Computed values

r²SCAN gives Sc4Ti2Si3N3 [C2/c] a plasma frequency ωp of 2.33 eV, an RMS Fermi velocity of 3.10 ×10⁵ m/s, a product of resistivity and mean free path of 30.1 ×10⁻¹⁶ Ω m², a minimum plasma frequency of 1.69 eV, a maximum Drude plasma frequency of 2.68 eV and a ρλ product along the best axis of 24.3 ×10⁻¹⁶ Ω m². r²SCAN gives Sc2Ru5ZnSi2 [P4/mbm] a plasma frequency ωp of 3.31 eV, an RMS Fermi velocity of 3.29 ×10⁵ m/s, a product of resistivity and mean free path of 17.3 ×10⁻¹⁶ Ω m², a minimum plasma frequency of 2.54 eV, a maximum Drude plasma frequency of 4.47 eV and a ρλ product along the best axis of 10.2 ×10⁻¹⁶ Ω m². r²SCAN predicts that ScMnCu4In2 [P4/mmm] has a plasma frequency ωp of 4.76 eV, an RMS Fermi velocity of 6.35 ×10⁵ m/s, a product of resistivity and mean free path of 14.9 ×10⁻¹⁶ Ω m², a minimum plasma frequency of 4.36 eV, a maximum Drude plasma frequency of 4.95 eV and a ρλ product along the best axis of 14.1 ×10⁻¹⁶ Ω m². r²SCAN predicts that Ca2Ru2B2C [C2/m] has a plasma frequency ωp of 3.15 eV, an RMS Fermi velocity of 3.14 ×10⁵ m/s, a product of resistivity and mean free path of 18.7 ×10⁻¹⁶ Ω m², a minimum plasma frequency of 1.64 eV, a maximum Drude plasma frequency of 3.73 eV and a ρλ product along the best axis of 13.6 ×10⁻¹⁶ Ω m².